According to DFT (r2SCAN), Ti3NbB4 (space group Cm) has an average distance d_avg from Nb to the 7 nearest atoms of 2.405 Å and an average distance d_avg from Ti to the 7 nearest atoms of 2.397 Å.